Computed values

Q: What does PBEsol give for Mo diffusion along the (21-31) twin boundary in hcp Ru (remark: the same calculation in r2SCAN missed its lab check)?
A: The solute segregation energy from the preferred site in bulk ruthenium (negative for binding) is -0.33 eV.